Ca₂MgCu₃ in P6₃/mmc, No. 194 was studied in DFT (PBEsol), where its heat of formation equals -0.04 eV per atom.
Cu₅HgS₄ in C2, No. 5 (no spin) was studied in DFT (r2SCAN), where its density equals 6.16 g/cc, its cohesive energy (E_coh) equals 3.39 eV per atom and its density of states at the Fermi energy equals 0.313 per eV per atom.